DFT results

With HSE06 on r²SCAN geometries, we obtain for sulfur-doped germanium (Fd-3m) with a substitutional dopant concentration of 6.8×10²⁰ cm⁻³ (1.56 at.%) (periodic charge-neutral doping, pristine r2SCAN lattice constants, SOC not included, using the L-valley conduction band edge) (remark: not checked against measurements; its carriers are neither clearly free nor bound) an energy of the Γ valley above the CBM (undoped) of -0.042 eV and a CBM-referenced energy of the pristine host's conduction valley at 0.81 of the Γ→X path of 0.322 eV.

Calculations on the reaction Ta-O + CH3OH → Ta-OCH3 + H-O of one molecule with one Ta-O bond in Ta₂O₅ in the amorphous state (after reaction at a single typical 2.11 Å bond, target Ta originally 6-fold coordinated by O, leaving O 3-fold by Ta at 104° and 127° to the bond) with r²SCAN+rVV10 (remark: a learned potential made the glass; other bonds change too; the attacked bond doesn't fully break) yield a d(Ta–O) between the attacked and leaving atoms of 2.19 Å, a Ta–O_mol distance at the attacked Ta of 2.10 Å, a distance of the transferred hydrogen atom from the molecule's oxygen atom of 3.67 Å and a leaving O–transferred H separation of 1.03 Å.

Calculations on Hf₀.₇₅Zr₀.₂₅O₂:Gd (6.25 cat%) in the monoclinic P21/c phase with compensating V_O on 1.56% of sites (σ = 0, single SQS configuration, Hf₂₃Zr₇Gd₂O₆₃) with PBEsol (remark: not checked against measurements) yield a direction-averaged optical permittivity of 4.96.

Calculations on the elementary step CO₂* → CO* + O* on O-covered Ir(211) with 9.1 preadsorbed O atoms per nm² (cell cross-section 1.09 nm^2) with harmonic transition-state theory on rev-vdW-DF2 (remark: this method missed its lab check on clean surfaces' barriers; the layer rearranges into a higher form than its reference, and a lower one may exist; the layer has a lower arrangement that the search missed; the search may have missed a lower arrangement of the layer) yield a common logarithm of the rate constant of the back reaction in s⁻¹ per site, at 300 °C and unit coverages of 4.8.